DFT results

With transition-state theory on rev-vdW-DF2//r2SCAN+rVV10, we obtain for the reaction CHO2* + H2 → HCOOH + H* at a full inhibitor layer of HCOOH (bound by HCOOH + OH* → CHO2* + H2O; 1.4 per nm²) on methylated a-SiO2 representing SiOCH, with surface densities of 2.8 nm⁻² for Si-CH3 and 1.4 nm⁻² for OH (at a gas pressure of 10 Pa, in a 1.45 nm² simulation cell) (remark: r2SCAN+rVV10 missed its lab check on layers' densities and losses; one patch of a glass that a learned potential made; the slab may have a lower form) a Arrhenius activation energy of the reaction from the adsorbed state (250 °C) of 1.78 eV, a log10 of the rate constant of the reaction from the adsorbed state in s⁻¹ (250 °C) of -8.0, a log10 of the reverse rate constant in s⁻¹ (250 °C) of 2.2 and a log10 of the reaction probability per collision (250 °C) of -20.1.

With transition-state theory on rev-vdW-DF2//r2SCAN+rVV10, we obtain for the reaction NH2* + HexSH → C6H13S* + NH3 (HexSH = hexanethiol) on NH2/NH-terminated amorphous Si3N4 (4.3 NH2/nm², 4.3 NH/nm²) (at a gas pressure of 10 Pa, in a 1.16 nm² simulation cell) (remark: this method missed its lab check on sticking probabilities; a higher saddle may lie on the way; its edge-sharing tetrahedra may be unusually reactive; one patch of a glass that a learned potential made; the slab has a lower form) a Arrhenius activation energy of the reaction from the adsorbed state (250 °C) of 0.99 eV, a log10 of the rate constant of the reaction from the adsorbed state in s⁻¹ (250 °C) of 2.0, a log10 of the reverse rate constant in s⁻¹ (250 °C) of 10.6 and a log10 of the reaction probability per collision (250 °C) of -9.1.

Calculations on the reaction Zr(NMe2)4 → C8H23N4Zr* + H* (by C-H scission; Zr(NMe2)4 = tetrakis(dimethylamido)zirconium) on pristine W(110) (at a gas pressure of 10 Pa, in a 1.13 nm² simulation cell) with transition-state theory on rev-vdW-DF2//r2SCAN+rVV10 (remark: this method missed its lab check on sticking probabilities) yield a Arrhenius activation energy of the reaction from the adsorbed state (250 °C) of 0.26 eV, a log10 of the rate constant of the reaction from the adsorbed state in s⁻¹ (250 °C) of 10.7, a log10 of the reverse rate constant in s⁻¹ (250 °C) of 1.5 and a log10 of the reaction probability per collision (250 °C) of 0.0.

With transition-state theory on rev-vdW-DF2//r2SCAN+rVV10, we obtain for the reaction O-H* + TiCl4 → O-TiCl3* + HCl on OH-terminated amorphous Al2O3 (7.2 OH nm⁻²) (at a gas pressure of 10 Pa, in a 1.11 nm² simulation cell) (remark: this method missed its lab check on sticking probabilities; one patch of a glass that a learned potential made; other bonds change too; the slab has a lower form; with estimated vibrations) a Arrhenius activation energy of the reaction from the adsorbed state (250 °C) of 0.52 eV, a log10 of the rate constant of the reaction from the adsorbed state in s⁻¹ (250 °C) of 7.0, a log10 of the reverse rate constant in s⁻¹ (250 °C) of 8.5 and a log10 of the reaction probability per collision (250 °C) of -0.1.

Calculations on the reaction [C2H3O2]* + Hf(NMe2)4 → NMe2* + [C2H3O2]Hf(NMe2)3* (Hf(NMe2)4 = tetrakis(dimethylamido)hafnium) at a full inhibitor layer of acetic acid (bound by AcOH → C2H3O2* + ½ H2; 5.6 per nm²), less one molecule per cell, on pristine (100) surface of TiN (at a gas pressure of 10 Pa, in a 1.78 nm² simulation cell) with transition-state theory on r2SCAN+rVV10 (remark: not checked against measurements; its electronic state is in doubt; with estimated vibrations) yield a Arrhenius activation energy of the reaction from the adsorbed state (250 °C) of 0.81 eV, a log10 of the prefactor of the reaction from the adsorbed state in s⁻¹ (250 °C) of 7.8, a log10 of the rate constant of the reaction from the adsorbed state in s⁻¹ (250 °C) of 0.0 and a log10 of the forward rate per site in s⁻¹, ignoring the reverse reaction (250 °C) of -4.4.

Calculations on the reaction Hf(NEtMe)4 → C12H31HfN4* + H* (by C-H scission; Hf(NEtMe)4 = tetrakis(ethylmethylamido)hafnium) at a full inhibitor layer of bis(dimethylamino)dimethylsilane (bound by SiMe2(NMe2)2 → SiC6H17N2* + ½ H2; 1.9 per nm²) on pristine Ru(0001) (at a gas pressure of 10 Pa, in a 1.57 nm² simulation cell) with transition-state theory on rev-vdW-DF2//r2SCAN+rVV10 (remark: not checked against measurements; the inhibitors move aside, over an unknown barrier; with estimated vibrations) yield a Arrhenius activation energy of the reaction from the adsorbed state (250 °C) of 1.13 eV, a log10 of the rate constant of the reaction from the adsorbed state in s⁻¹ (250 °C) of -1.2, a log10 of the reverse rate constant in s⁻¹ (250 °C) of 6.1 and a log10 of the reaction probability per collision (250 °C) of -16.1.

With transition-state theory on optB88-vdW//r2SCAN+rVV10, we obtain for the reaction Hf(NMe2)4 → C8H23HfN4* + H* (by C-H scission; Hf(NMe2)4 = tetrakis(dimethylamido)hafnium) at a full inhibitor layer of diethyl sulfide (bound by Et2S → C4H9S* + ½ H2; 2.7 per nm²) on bare Cu(111) (1.48 nm² cell, gas at 10 Pa) (remark: not checked against measurements; the inhibitors move aside, over an unknown barrier; with estimated vibrations) a Arrhenius activation energy of the reaction from the adsorbed state (250 °C) of 1.74 eV, a log10 of the rate constant of the reaction from the adsorbed state in s⁻¹ (250 °C) of -6.8 and a log10 of the reaction probability per collision (250 °C) of -18.0.